Computed values

According to DFT-HSE06, Mo substituting for Zr (14-fold site) in Zr3GeN (Cmcm) (1 in 18) has a substitution energy of 1.89 eV.
According to DFT-HSE06, Sb substituting for Si in Pt3Si (Pnma) (1 in 8) has a substitution energy of 1.94 eV.
According to DFT-PBEsol, In substituting for Al in V2Ir3Al (P4/mmm) (1 in 4) has a substitution energy of 2.28 eV.
At the DFT-PBEsol level, a Pb-for-Sb substitution in CSbTi6 (R-3) (1 out of 4) shows a substitution energy of 1.22 eV.
At the PET-OMAD-S (machine-learned potential) level, an Ag-for-Bi substitution in Bi4Sc5Sn (I4/m) (1 out of 12) shows a substitution energy of 1.90 eV.
At the DFT (LDA) level, a Br-for-S substitution (next to 2 Sn and 1 Zr) in S4Se4Sn3Zr (C2/m) (1 out of 8) (remark: doubtful: it includes the strain energy of another functional's geometry) shows a substitution energy of -0.89 eV.
At the PET-OMat-S+D3(BJ) (machine-learned potential) level, a Ru-for-Ga substitution in GaS (R-3m) (1 out of 14) shows a substitution energy of 2.74 eV.
At the optB88-vdW level, a Be-for-Zn substitution in chalcopyrite As2SnZn (1 out of 8) (remark: doubtful: it includes the strain energy of another functional's geometry) shows a substitution energy of 0.01 eV.
According to PET-OMat-S (machine-learned potential), a Mg-for-Zn substitution in CoZnZr2 (P4/mmm) (1 out of 8) has a substitution energy of 0.97 eV.
According to DFT-r2SCAN, a Pt-for-Cu substitution in Cu3Au-type Cu3Pd (1 out of 24) has a substitution energy of -0.09 eV.
At the r²SCAN+rVV10 level, a Pb-for-Ge substitution in A15 Cr3Ge (1 out of 8) shows a substitution energy of 3.44 eV.
According to SevenNet-0 (machine-learned potential), In substituting for Si (next to 1 Si, 5 Ti and 3 Zr) in Zr2Ti3Si4 (P21/c) (1 in 16) has a substitution energy of 2.31 eV.
At the r²SCAN+SOC level, Na substituting for Rb (site 1 of 3) in Rb3KAu2Sb2 (Pm) (1 in 12) (remark: doubtful: it includes the strain energy of another functional's geometry) shows a substitution energy of 0.39 eV.
According to optB86b-vdW, a Ta-for-Sc substitution in HfIr2Sc (P4/mmm) (1 out of 8) (remark: doubtful: it includes the strain energy of another functional's geometry) has a substitution energy of 1.65 eV.
According to DFT-r2SCAN, a B-for-Zn substitution (site 2 of 3) in S2SeZn3 (P2_1) (1 out of 12) has a substitution energy of 3.81 eV.
At the r²SCAN+D3(BJ) level, a S-for-As substitution in AlAsIn3Sb3 (Amm2) (1 out of 4) shows a substitution energy of -0.03 eV.